## A15 AuTa3
HSE12s results
DOS near EF (about ±0.2 eV): 1.132 states/eV per atom

## CrB-type calcium monosilicide (#63), -3% axial strain along [100] at fixed cross-section
TPSS results
DOS near EF (about ±0.2 eV): 0.469 states/eV per atom
⟨vF⟩: 3.953 10⁵ m/s
strain energy per atom: 7.224 meV atom⁻¹
tension-positive uniaxial stress: -3.089 GPa